PBEsol gives intermetallic La₃Cu [No. 62] a mean density of states in a window of roughly ±0.4 eV centred on E_F of 1.273 states/eV per atom.

LDA predicts that TaSiC2 [P3m1] has a mean density of states in a window of roughly ±0.4 eV centred on E_F of 0.342 states/eV per atom.

BEEF-vdW predicts that SrCaNb₂O₆ (strontium calcium niobium oxide) [No. 31] (under uniaxial strain of +2.25% in the [010] direction, other dimensions fixed) has a mean density of states in a window of roughly ±0.4 eV centred on E_F of 0.322 states/eV per atom.

MS-B86bl gives Hf2Nb3MoN6 [Amm2] a mean density of states in a window of roughly ±0.4 eV centred on E_F of 0.332 states/eV per atom.

TASK predicts that intermetallic La₃Zr₃Pd₈ [No. 146] (lattice parameters set to La₃Y₃Pd₈ values) has a mean density of states in a window of roughly ±0.4 eV centred on E_F of 0.591 states/eV per atom.

r²SCAN gives Ni₈Bi₂P (nickel bismuth phosphide) [No. 71] a mean density of states in a window of roughly ±0.4 eV centred on E_F of 0.819 states/eV per atom.

PBEsol gives intermetallic YZnPb [No. 194] (biaxially strained by -2.25% in the (112̄0) plane, cell otherwise fixed) a mean density of states in a window of roughly ±0.4 eV centred on E_F of 0.201 states/eV per atom, a total energy per atom referenced to zero strain of 11.86 meV/atom and a direction-averaged in-plane stress σ_ip (positive for tension) of -3.828 GPa.

PBEsol gives ordered Al₀.₁₂₅Sc₀.₈₇₅N [No. 166] a mean density of states in a window of roughly ±0.4 eV centred on E_F of 0.036 states/eV per atom.

r²SCAN predicts that LiZrPdAl [P-43m] has a mean density of states in a window of roughly ±0.4 eV centred on E_F of 0.273 states/eV per atom and an energy relative to the ordered F4̄3m structure of 145.9 meV/atom.

r²SCAN predicts that Sc4ZrN [C2/c] has a mean density of states in a window of roughly ±0.4 eV centred on E_F of 1.058 states/eV per atom.

HSE06 predicts that SnSi₄C [No. 156] (-3% equibiaxial strain in (0001)) has a mean density of states in a window of roughly ±0.4 eV centred on E_F of 0.197 states/eV per atom.

HSE06 predicts that Ni₂GeSe₄ [No. 227] (remark: doubtful: the run may have ended in a false, metastable or unconverged electronic or spin state) has a mean density of states in a window of roughly ±0.4 eV centred on E_F of 0.539 states/eV per atom.

rev-vdW-DF2 predicts that Zr₄S₅Se₂Te [No. 156] (pressure: 8 GPa) (remark: doubtful: the average over energy may be far from the value at the Fermi level itself, and can even change the other way) has a mean density of states in a window of roughly ±0.4 eV centred on E_F of 0.451 states/eV per atom.

SOGGA11 predicts that Cu₂CdGeTe₄ [No. 40] has a mean density of states in a window of roughly ±0.4 eV centred on E_F of 0.402 states/eV per atom.

r2SCAN+D3(BJ)+SOC gives La₄Y₂Ge₃Se₃ [No. 8] a mean density of states in a window of roughly ±0.4 eV centred on E_F of 0.308 states/eV per atom.

PBEsol gives Sn₅SiGe₆ [No. 156] (-1% equibiaxial strain in (0001)) a mean density of states in a window of roughly ±0.4 eV centred on E_F of 0.095 states/eV per atom, a total energy per atom referenced to zero strain of 2.358 meV/atom and a direction-averaged in-plane stress σ_ip (positive for tension) of -1.306 GPa.